Computed values

Formula; Symmetry; Case; Method; Remark; Result; experiment
MgZn5S5Se; P3m1; -; mTASK; -; directionally averaged hole effective mass (harmonic mean) 0.507 m₀; -
delafossite LaCuO₂; R3̄m; (112̄0) biaxial strain, ε = +1.5%; r²SCAN; doubtful; directionally averaged hole effective mass (harmonic mean) 2.107 m₀; -
Au₂Ga₂Se₃S; Fmm2; -; GGA-PBEsol; -; directionally averaged hole effective mass (harmonic mean) 0.521 m₀; -
SnHgS₂; P3m1; under an applied pressure of 2 GPa; r²SCAN; -; directionally averaged hole effective mass (harmonic mean) 0.559 m₀; -
ScBr₂I; C2/m; (001) biaxial strain, ε = -1.2%; r²SCAN+D3(BJ); -; "directionally averaged hole effective mass (harmonic mean) 0.744 m₀; E_strained − E_unstrained 1.642 meV per atom; mean in-plane normal stress in the tension-positive convention -0.611 GPa"; -
Bi₂CuAgO₄; P6̄m2; -; WC; -; directionally averaged hole effective mass (harmonic mean) 1.602 m₀; -
indium selenochloride (InSeCl); P3m1; -; TASK; doubtful; directionally averaged hole effective mass (harmonic mean) 0.525 m₀; -
Pb₂MgZnTe₄; Pm; -; r²SCAN; -; directionally averaged hole effective mass (harmonic mean) 0.493 m₀; -
CdB₂GeO₆; R3̄; -; HLE16; doubtful; directionally averaged hole effective mass (harmonic mean) 2.450 m₀; -
Mg2Zn3SSe4; R3m; +3% biaxial strain in the (10-10) plane; r²SCAN; -; "directionally averaged hole effective mass (harmonic mean) 0.415 m₀; E_strained − E_unstrained 12.98 meV per atom; mean in-plane normal stress in the tension-positive convention 2.951 GPa"; -
C₁₄H₈S₆; P2₁/c; under an applied pressure of 4 GPa; PBEsol+D3(BJ); -; directionally averaged hole effective mass (harmonic mean) 1.746 m₀; -
LiAgB₂S₄; I4̄; [110]–[001] shear strain: +1.12%; HSE; doubtful; directionally averaged hole effective mass (harmonic mean) 1.022 m₀; -
SrLaInO₄; I4mm; -; GGA-PBEsol; -; directionally averaged hole effective mass (harmonic mean) 0.699 m₀; -
RbGaTe₂; Ama2; -; DFT-LDA; -; directionally averaged hole effective mass (harmonic mean) 0.807 m₀; -
Be2Zn2TeS3; Cm; -; rMS-RPBEl; doubtful; directionally averaged hole effective mass (harmonic mean) 0.357 m₀; -
InAlS₃; P6₃/mmc; -; WC; -; directionally averaged hole effective mass (harmonic mean) 0.775 m₀; -
4H-zinc monosulfide; -; -; r²SCAN; -; directionally averaged hole effective mass (harmonic mean) 0.438 m₀; ZnS (phase not stated): hole mass 0.58 m_e (300 K, zincblende and wurtzite not distinguished)
MgWN₂; P6₃/mmc; +2% (0001) biaxial strain, out-of-plane dimension fixed; MN12-L; -; directionally averaged hole effective mass (harmonic mean) 0.364 m₀; -
Ge₃H₁₀Cl₂N₂O₄; P1̄; -; r²SCAN+D3(BJ); doubtful; directionally averaged hole effective mass (harmonic mean) 5.775 m₀; -
CsNa₂Bi; Fm3̄m; -; r²SCAN; -; "directionally averaged hole effective mass (harmonic mean) 0.177 m₀; G_Hill 8.56 GPa; VRH-averaged elastic modulus E 21.99 GPa; C11 35.91 GPa; C12 7.51 GPa"; -
MgHgTe2; Pmn21; -0.75% uniaxial strain along [010]; vdW-DF2; -; directionally averaged hole effective mass (harmonic mean) 0.400 m₀; -
SrSn₃Ti₄O₁₂; Amm2; under an applied pressure of 4 GPa; GGA-PBEsol; -; directionally averaged hole effective mass (harmonic mean) 0.574 m₀; -
C₆F₄Cl₂; P2₁/c; -; optB88-vdW; doubtful; directionally averaged hole effective mass (harmonic mean) 5.236 m₀; -
Zn₄SSe₂Te; P4̄m2; -; TASK; -; directionally averaged hole effective mass (harmonic mean) 0.366 m₀; -
LaFBr2; R3m; -; rev-vdW-DF2; -; directionally averaged hole effective mass (harmonic mean) 0.886 m₀; -
Br3F; Cmc21; at 4 GPa; r²SCAN+D3(BJ); -; directionally averaged hole effective mass (harmonic mean) 1.409 m₀; -
InCdGaF6; P312; -; GGA-PBEsol; -; "directionally averaged hole effective mass (harmonic mean) 1.240 m₀; 50th-percentile optical transition energy 6.592 eV"; -
BaMg₂P₂O₈; P3̄; -; TASK; doubtful; directionally averaged hole effective mass (harmonic mean) 7.285 m₀; -
CsK₂I₃; P3̄m1; -; GGA-PBEsol; -; "directionally averaged hole effective mass (harmonic mean) 1.149 m₀; G_Hill 5.47 GPa; VRH-averaged elastic modulus E 14.14 GPa; C11 17.96 GPa; C12 6.27 GPa"; -
Ca4Cd2As2BiSb; Cm; -; GLLB-SC; -; directionally averaged hole effective mass (harmonic mean) 0.362 m₀; -
Ge₇S₂SeTe₄; R3m; +1.6% (0001) biaxial strain, out-of-plane dimension fixed; r²SCAN; -; "directionally averaged hole effective mass (harmonic mean) 0.349 m₀; E_strained − E_unstrained 4.383 meV per atom; mean in-plane normal stress in the tension-positive convention 1.815 GPa"; -
SrCu₂S₂; I4/mmm; -; PBEsol+D3; -; "directionally averaged hole effective mass (harmonic mean) 1.185 m₀; G_Hill 34.08 GPa; VRH-averaged elastic modulus E 90.26 GPa; C11 164.1 GPa; C12 39.77 GPa"; -